r2SCAN predicts that the NbTa₄W(101) surface (P4/mmm) (9.3 Å film) has a work function φ of 3.8 eV.
HSE06 predicts that the CoNi₂Sn₄(001) surface (C2/m) (10.0 Å film) (remark: doubtful: it includes the strain energy of another functional's geometry) has a surface energy γ of 0.9 J m⁻².
r2SCAN predicts that a neutral nickel self-interstitial in NiY₈ (P-62m) (27-atom cell) has a greatest distance moved by any host atom of 0.772 Å.
MACE-MPA-0 (machine-learned potential) gives Fe₂Ni₅ (R-3m) a single-crystal elastic constant C44 of 70.95 GPa, a ν_H of 0.312, a v_L (polycrystal) of 5.870 km s⁻¹, a S-wave velocity of the polycrystalline material of 3.070 km s⁻¹ and a θ_D from the mean sound velocity of 456.7 K.
r2SCAN gives the AlCu₂InS₄(100) surface (I-42m) (10.8 Å film) a surface energy γ of 0.9 J m⁻².
PBEsol gives a germanium-for-indium substitution in BiIn₂Mg (P4/mmm) (1 in 16) (remark: doubtful) a near-Fermi-level density of states (DOS, window half-width ≈ 0.4 eV) of 0.440 states/eV per atom.
HSE06 gives the CuNiSiSr(11-20) surface (P-6m2) (8.1 Å film) a calculated band gap E_g of 0.0 eV.
HSE06 predicts that a bismuth-for-titanium substitution in L12 titanium trialuminide (Pm-3m) (1 in 8) has a substitution energy of 4.5 eV.
HSE06 gives Al₄InP₄Sb (R3m) a calculated largest E_g near the Fermi energy of 0.926 eV and a calculated highest occupied to lowest unoccupied eigenvalue gap of 0.926 eV.
rVV10 gives a neutral tantalum self-interstitial in Mo₃S₇TaTe (P3m1) (36-atom cell) a near-Fermi-level density of states (DOS, window half-width ≈ 0.4 eV) of 0.255 states/eV per atom.
PBEsol gives FeMnNi₂Pt₂ (P1) an a-axis lattice constant of 2.661 Å, a b-axis lattice constant of 4.413 Å and a c-axis lattice parameter of 6.344 Å.
DD-RSH-CAM gives a neutral missing sulfur atom in Cl₂Mn₂S (C2/m) (30-atom cell) a calculated largest E_g near the Fermi energy of 2.272 eV, a calculated highest occupied to lowest unoccupied eigenvalue gap of 2.272 eV, a total spin moment per cell of 0.000 μ_B and a maximum site-projected spin moment of 4.648 μ_B.
AM05 gives Ca₃Cu₄Si₂ (C2/m) a near-Fermi-level density of states (DOS, window half-width ≈ 0.2 eV) of 0.408 states/eV per atom.
HISS predicts that the Ge₃RhSr(100) surface (I4mm) (6.6 Å film) (remark: doubtful: it includes the strain energy of another functional's geometry) has a surface energy γ of 0.9 J m⁻².
PBEsol predicts that IrO₁₂Sc₆ (R-3) has a θ_D from the mean sound velocity of 560.9 K.
HISS+SOC predicts that a sheet of Hf2ZrS4Se2 (Cm) (1 layer) has a calculated band gap E_g of 1.9 eV.